Simulation summary

[HSE06] CrSrBaO4(010) surface (P2_1/m, #11), 14.4 Å thick: ionization potential = 4.88 eV
[HSE12s] PdRu2Hf3, (101) slab, ~12 Å thick ({310} of the parent cubic lattice), outermost Ru replaced by Co (remark: doubtful): work function = 3.96 eV
[r²SCAN] gahnite (Al2ZnO4), vanadium replacing Al, sublattice concentration 1/8: substitution energy = 2.01 eV
[r²SCAN] Ag2MnSnS4 (I-4), Ga substituting for Sn, 1 in 4: lattice constant a = 5.753 Å, lattice constant c = 11.15 Å, mean distance from the doped site to its 4 nearest neighbours = 2.288 Å, change in volume per atom = -2.192 %